{"formula": "a-Al2HfO5", "case": "Si at the O position (Si_O), mean across sites", "xc": "HSE06", "remark": "this method failed its lab check; a learned potential made the glass", "double acceptor level (-/2-) above Ev [eV]": 4.36, "double acceptor level (-/2-) below Ec [eV]": 1.37, "transition level (2+/0) above Ev [eV]": 3.96, "transition level (2+/0) below Ec [eV]": 1.77, "transition level (0/2-) above Ev [eV]": 4.47, "transition level (0/2-) below Ec [eV]": 1.26}